Computed values

According to PET-MAD-S 1.6 (machine-learned potential), Ag$_{4}$CuZn$_{5}$ (P4/mmm, No. 123) (remark: without LO-TO splitting) has a highest phonon wavenumber at q = 0 (without LO–TO splitting) of 183 cm-1. At the PET-OMat-S+D3(BJ) (machine-learned potential) level, ScBr2I (C2/m) (remark: without LO-TO splitting) shows a highest phonon wavenumber at q = 0 (without LO–TO splitting) of 280 cm-1. According to PET-MAD-S 1.6 (machine-learned potential), ordered Hg$_{0.25}$Zn$_{0.75}$S$_{0.25}$Se$_{0.75}$ (Cm, No. 8) (remark: without LO-TO splitting) has a highest phonon wavenumber at q = 0 (without LO–TO splitting) of 289 cm-1. At the MEAM (force field) level, Co3Cu4 (Imm2) (remark: without LO-TO splitting) shows a highest phonon wavenumber at q = 0 (without LO–TO splitting) of 254 cm-1.